DFT results

Calculations on ZrTiSi2 (Pmmn) (at 4 GPa) with PBEsol yield a near-Fermi-level density of states (DOS, window half-width ≈ 0.2 eV) of 0.401 states/eV per atom.